DFT results

rVV10 predicts that C₁₄H₂₆PdO₆ in #2 has an enthalpy of formation of -0.39 eV per atom. DFT (PBEsol) predicts that BiSc₄S₃ in #139 has a DOS within ~0.2 eV of EF of 0.469 states/eV per atom. MS-B86bl predicts that GeIrF₆ in #147 has a magnetization M of 0.04 μB per atom. r2SCAN meta-GGA gives SnZrMg₂N₄ in #10 a CBM effective mass of 0.47 m_0.